Compound; System; Functional; Remark; Pairing energy for Lu(Hf)[0] + N(O)[5+] → (Lu(Hf)–N(O))[5+] (isolated defects minus complex) [eV]
monoclinic hafnium oxide; lutetium on the hafnium site next to nitrogen on the oxygen site (Lu(Hf)–N(O)); hybrid DFT (HSE06); "the host may rearrange around Lu_Hf–N_O(+5); Lu_Hf–N_O(+5) may not be converged; N_O(+5) may not be converged"; 1.22